Calculated properties

amorphous MoO<sub>3</sub> surface bearing 4.1 OH groups per square nanometer, a model of the native oxide on Mo metal, (2,4-dimethylpentadienyl)(ethylcyclopentadienyl)ruthenium adsorbed, 10 Pa gas pressure, 1.46 nm² cell by transition-state theory on rev-vdW-DF2//r2SCAN+rVV10 (remark: not checked against measurements; an electron probably moves on adsorption; its electronic state is in doubt; one patch of a glass that a learned potential made; the adsorbed molecule is an ion) → lg θ<sub>eq</sub> for molecular adsorption at 250 °C, with no reactions considered -1.9
clean Ru(0001) surface, bis(cyclopentadienyl)dimethylhafnium adsorbed on a full inhibitor layer of aniline (bound by aniline → C6H6N* + ½ H2; 1.9 per nm²), less one molecule per cell,, simulation cell cross-section 1.57 nm² by rev-vdW-DF2//r2SCAN+rVV10 (remark: not checked against measurements) → ΔE<sub>ads</sub> for the molecularly adsorbed state (negative = stable) -1.32 eV
bare TiN(100), reaction Ru(EtCp)2 → C14H17Ru* + H* (by C-H scission, on the surface's metal atoms; Ru(EtCp)2 = bis(ethylcyclopentadienyl)ruthenium) at a full inhibitor layer of butanoic acid (bound by nPrCOOH → C4H7O2* + ½ H2; 5.6 per nm²), 1.78 nm² cell by rev-vdW-DF2//r2SCAN+rVV10 (remark: not checked against measurements; from a constrained structure, not a true saddle) → transition-state energy referenced to the reactants at infinite separation 4.39 eV, activation barrier from the adsorbed state 4.91 eV, inhibitor-induced shift in transition-state energy (inhibited minus uninhibited surface, each at its best site) 3.91 eV
OH-terminated amorphous SiO<sub>2</sub> (4.1 OH nm⁻²), Co(CO)3(NO) adsorbed on a full inhibitor layer of (dimethylamino)trimethylsilane (bound by SiMe3(NMe2) + H* → SiC3H9* + C2H7N; 2.8 per nm²), less one molecule per cell,, simulation cell cross-section 1.45 nm² by transition-state theory on optB88-vdW//r2SCAN+rVV10 (remark: not checked against measurements; one patch of a glass that a learned potential made; the slab has a lower form; with estimated vibrations) → molecular desorption activation energy from the local Arrhenius slope at 250 °C 0.62 eV, log10 of the molecular desorption rate constant in s⁻¹ at 150 °C 9.4, log10 of the molecular desorption rate constant in s⁻¹ at 250 °C 10.8, log10 of the molecular desorption rate constant in s⁻¹ at 350 °C 11.8